{"formula": "(101)-oriented SiO₂ in the α-cristobalite phase with a surface NH₂ concentration of 4.9/nm²", "case": "reaction N-H* + HfCl4 → N-HfCl3* + HCl (first ligand exchange), cell cross-section 1.63 nm² parallel to the surface", "xc": "r²SCAN+rVV10", "remark": "not checked against measurements; the surface is metastable, as it has a lower form", "adsorption energy of the reactant before it reacts (negative values mean binding) [eV]": -1.72, "reaction energy ΔE, separated reactants → separated products [eV]": -0.28, "reaction energy ΔE, separated reactants → adsorbed products (before desorption) [eV]": -0.59, "E_des (product) [eV]": 0.31}
{"formula": "lithium aluminide", "sg": "Fd-3m, #227", "case": "hop of a host Li atom into an adjacent Li vacancy, hop length 2.75 Å, hop vector (-0.25, 0.25, 0.25) in units of the lattice vectors a, b, c", "xc": "RPBE + a wind-force scattering model", "remark": "the same calculation in r2SCAN missed its lab check; may be far off, as the crystal has few carriers; the calculated sign isn't robust", "electron-wind coefficient K = Z*_wind ρ for current along the jump (negative for a push along the electron flow) [μΩ cm]": -33}